Simulation summary

BaAuCd3 [I4mm]
functional: GGA-PBEsol
density of states within about 0.2 eV of the Fermi energy: 0.600 states/eV per atom

Sc2MgO4 [R3m]
functional: GGA-PBEsol
direction-averaged hole mass m_h (harmonic mean): 1.014 mₑ
Voigt–Reuss–Hill shear modulus: 60.48 GPa
Hill-averaged Young's modulus: 160.0 GPa
C11: 258.4 GPa
C12: 156.2 GPa

RbAlPH [P63mc], +3% biaxial strain in (0001), no Poisson relaxation
functional: r²SCAN
lowest optical phonon frequency at Γ (imaginary shown as negative): 59.35 cm⁻¹

NdCoSi3 [I4mm]
functional: HSE
calculated bandgap energy: 0.0 eV

Ca2ZnSn [P4/mmm]
functional: PET-OMat-S (machine-learned potential)
Voigt–Reuss–Hill shear modulus: 25.11 GPa
Hill-averaged Young's modulus: 60.46 GPa
C11: 70.24 GPa
C12: 3.71 GPa
C13: 26.15 GPa
C33: 54.52 GPa

HfZrCo2As2 [P-4m2], keeping the HfZrIr2As2 lattice
functional: BEEF-vdW
lowest optical phonon frequency at Γ (imaginary shown as negative): 96.90 cm⁻¹

Ge2MnSe4 [R-3m]
functional: r²SCAN+rVV10
remark: doubtful: two programs disagree under rVV10
spin polarisation of the electronic states near the Fermi level: 49.22 %

SrAl2C2 [P-3m1]
functional: PET-OMat-S (machine-learned potential)
compression modulus: 106 GPa